Simulation summary

| Compound | Space group | System | Theory | Remark | Result |
|---|---|---|---|---|---|
| tetragonal Co6HfZr2Si6 | I4/mmm | Ni_Co (site 2 of 2), x_Ni = 4.17% | r2SCAN meta-GGA | - | lattice constant a 3.713 Å; unit cell dimension c 28.77 Å; average distance from the dopant site to its 4 nearest neighbors 2.249 Å; relative change in volume per atom 0.064 % |
| tetragonal CaSc2Pd2 | P4/mbm | H_i^0, 30-site supercell, all Δμ = 0 relative to the elemental phases | DFT (PBEsol) | - | defect formation enthalpy ΔH_f -0.6 eV |
| hexagonal Sc5Si3 | P63/mcm | Bi_Sc (8-fold site), x_Bi = 10% | HSE12s | - | mean density of states in a window of roughly ±0.4 eV centred on E_F 0.489 states/eV per atom |
| monoclinic Cd3HgS3Se | Cm | - | MACE-MPA-0 (machine-learned potential) | without LO-TO splitting | highest optical phonon frequency at Γ 264 cm-1 |